Calculated properties

Compound, Case, Method, Remark, Result
amorphous HfO2 surface with an OH density of 6.7 nm⁻², "ZrCl4 adsorbed on a full inhibitor layer of butanethiol (bound by BuSH + OH* → C4H9S* + H2O; 3.3 per nm²), in-plane cell area 1.19 nm²", r2SCAN+rVV10, one patch of a glass that a learned potential made, "minimum interatomic distance between Cl of the adsorbed molecule and H of the substrate surface 2.20 Å; minimum interatomic distance between Zr of the adsorbed molecule and O of the substrate surface 2.51 Å; nearest-neighbour distance from the molecule's Zr to inhibitor S 2.63 Å; Δz of the precursor's Zr from the undisturbed layer's top heavy atom, positive above it -2.6 Å; net Bader charge of the adsorbed molecule -0.18 e"
bare (100) face of TiN, "Mo(CO)6 adsorbed on a full inhibitor layer of HCOOH (bound by HCOOH → CHO2* + ½ H2; 5.6 per nm²), 10 Pa gas pressure, 1.78 nm² cell", transition-state theory on r2SCAN+rVV10, not checked against measurements; its electronic state is in doubt; with estimated vibrations, "lg θ_eq for molecular adsorption at 250 °C, with no reactions considered -9.9"